Computed values

[the RPA on formation and cohesion (on r²SCAN's orbitals)] Co2P (Pnma): cohesive energy by the RPA = 4.29 eV per atom
[the RPA on formation and cohesion (on r²SCAN's orbitals)] Mg8Cu2AgIn3 (P4/mmm): cohesive energy by the RPA = 2.06 eV per atom